We ran PW91 on GdYAl2O6 in R32, No. 155 (remark: doubtful: it includes the strain energy of another functional's geometry) and found that its ΔH_mix relative to YAlO3 (R-3c) and GdAlO3 (R-3c) is 0.837 meV/atom.